Simulation summary

Task: estimate the SevenNet-l3i5 (machine-learned potential) result for Cs1 K2 O4 Rb1 Zn2 (Amm2).
Answer: volume 24.0 Å³/atom

Task: estimate the r²SCAN result for Cu1 Ga1 Rh1 Ti1 (F-43m) (-2.4% equibiaxial strain in (111)).
Answer: volume 13.5 Å³/atom